First-principles data

Formula	Case	Theory	Remark	Result
isolated neutral Li–Te atom pair	lowest state found, classical two-body scattering using the repulsive portion of V(R), COM collision energy	scalar-relativistic MP2	not checked against measurements	diffusion cross section at 100 eV 2.26 Å²; diffusion cross section at 300 eV 1.20 Å²; diffusion cross section at 1000 eV 0.501 Å²; diffusion cross section at 3000 eV 0.200 Å²
dissociative ionization of gas-phase WFCl by electron impact to give WCl⁺ + F + 2e⁻	-	r²SCAN-D4//ωB97X-D3(BJ)	not checked against measurements; a ground state's spin is unsure	thermodynamic threshold (T = 0 K) 13.64 eV
amorphous In-Ga-Zn oxide (In:Ga:Zn = 4:2:3)	O atom (neighbours Zn at 1.80 Å (which has 3 O), In at 2.07 Å (6 O), In at 2.14 Å (6 O)), defect-free, quenched sample 1	r²SCAN	not checked against measurements; a learned potential made the glass	initial-state O 1s core-level shift (CLS) from the mean O binding energy in the defect-free film 0.10 eV
Sn at the Σ5 (310)[001] symmetric tilt grain boundary in bcc Mo	substituting for Mo 2.1 Å from the boundary plane, one solute atom per 0.78 nm²	r²SCAN	this method missed its lab check	E_seg vs. substitutional solute in bulk Mo (E_seg < 0: segregation favored) -0.29 eV
breakdown of CHCHCH already adsorbed on Ni/Si-terminated NiSi(111) into C2H2* and CH*	-	RPBE//rev-vdW-DF2	not checked against measurements	reaction energy relative to isolated adsorbed species, without coadsorbate interactions 0.25 eV
the gas-phase dissociative ionization e⁻ + InEt → In⁺ + C2H5 + 2 e⁻	-	r²SCAN-D4//ωB97X-D3(BJ)	not checked against measurements	thermodynamic threshold (T = 0 K) 7.63 eV
gaseous NbF4	name: niobium tetrafluoride	ωB97M-V//ωB97X-D3(BJ)	not checked against measurements; spin-contaminated	vertical first electron affinity 0.59 eV
O interstitial in amorphous In-Zn-O (In:Zn = 2:1)	site geometry at q = 0: peroxide, O(1)–In 2.07, 2.37 Å, O(2)–Zn 2.02 Å, O(2)–In 2.26, 2.28 Å	HISS	a learned potential made the glass; not checked against measurements, and a related check on crystals missed; one site in one model; includes a lasting rearrangement of the glass	(0/2-) thermodynamic transition level below the conduction band edge 1.17 eV; (0/2-) thermodynamic transition level above the valence band edge 1.58 eV